Computed values

According to r2SCAN meta-GGA, NiAu₂Sb₆ (P3̄1m) has a volume of 24.8 Å³ per atom.

According to MACE-MPA-0 (machine-learned potential), the Te_Sb defect in InGaPSb (P3m1) (sublattice concentration 1/9) has an energy of substitution of -0.20 eV.

At the MACE-MPA-0 (machine-learned potential) level, a CePtIn(101̄0) slab (P6̄2m) (d_slab = 13.0 Å) shows a surface energy of 1.09 J m-2.

At the DD-RSH-CAM level, the neutral Va_Bi defect in Sr₂AlBiO₆ (P2₁/c) (40-atom supercell) shows a calculated maximum gap around the Fermi energy of 1.821 eV, a calculated energy of the lowest unoccupied state relative to the highest occupied state of 1.124 eV, a net spin magnetic moment per cell of 5 μ_B and a maximum local spin moment of 0.797 μ_B.

At the BEEF-vdW level, a Sc₂InSe(112̄0) slab (P6₃/mmc) (d_slab = 5.4 Å) shows a work function Φ of 3.61 eV.

At the r²SCAN+SOC level, BaRuIrAs₂ (I4̄m2) (remark: doubtful: it includes the strain energy of another functional's geometry) shows an E_form of -0.81 eV per atom.

At the r²SCAN+D3(BJ) level, a sheet of La2SeSTe4 (Amm2) (2 layers) shows an electronic density of states near the Fermi level (within about 0.2 eV) of 0.162 states/eV per atom.

According to HSE06 hybrid DFT, an YSeO₃F(0 0 1) slab (P2₁/c) (d_slab = 7.0 Å) has a surface energy of 0.44 J m-2.

Measurements on Li2SiO3 (Cmc21) find a formation enthalpy of -1648.1 kJ/mol (298 K). At the r²SCAN+D3(BJ) level, lithium metasilicate (Li₂SiO₃) (Cmc2₁) (remark: doubtful: it includes the strain energy of another functional's geometry) shows an E_form of -2.83 eV per atom.

At the DFT (PBEsol) level, Zn substituting for Ga (4-fold site) in Y2PdGa2 (C2/m) (8.33% Zn) shows an electronic density of states near the Fermi level (within about 0.4 eV) of 0.751 states/eV per atom.

At the DFT (PBEsol) level, Ru₅Co (R32) shows a length of lattice vector a of 4.597 Å and a lattice parameter c of 12.60 Å.

At the r2SCAN meta-GGA level, a Zn₂WO₄(0 0 1) slab (C2/c) (d_slab = 4.3 Å) shows a mean nearest-neighbour distance of 1.876 Å, a film thickness measured between the outermost atomic centers of 2.960 Å and a shortest interatomic distance of 1.753 Å.